Compound	Space group	Method	Remark	Heat of formation [eV atom⁻¹]
FeCdSeTe	R3m	PET-OMat-S (machine-learned potential)	not the ground state	-0.12